Compound & Symmetry & Case & Functional & r_min(Cr–P), charge state q = +1 [angstrom] & Cr displacement from the ideal lattice site, charge state +1 [angstrom] & r_min(Cr–P), charge state q = 0 [angstrom] & Cr displacement from the ideal lattice site, charge state 0 [angstrom] & r_min(Cr–P), charge state q = -1 [angstrom] & Cr displacement from the ideal lattice site, charge state -1 [angstrom] \\
\hline
zinc-blende AlP & F-43m & Cr on Al's site & DD-RSH-CAM & 2.39 & 0.08 & 2.40 & 0.09 & 2.43 & 0.01 \\